DFT results

gas-phase reaction CoCp(chd) → CoCp + chd, chd: 1,3-cyclohexadiene by PBE0-D3(BJ) → shortest Co-C distance to the leaving ligand in the reactant 1.953 Å, longest Co-C distance to the leaving ligand in the reactant 2.000 Å, total Wiberg-Mayer bond order to the leaving ligand 1.81, Bader charge on the leaving ligand in the reactant -0.34 e, electronic dissociation energy to unrelaxed fragments 424 kJ/mol